DFT results

At the rVV10 level, ordered Hf0.25Zr0.75S1.5Se0.5 [P2/m] shows a G_Hill of 23.81 GPa, a Young's modulus (Voigt–Reuss–Hill average) of 59.01 GPa and a polycrystalline Poisson's ratio ν (Hill average) of 0.239.

According to r2SCAN+SOC, the (110) surface of Ti4AuZn [P4/mmm] (4.2 Å film) has a vacuum work function of 4.1 eV.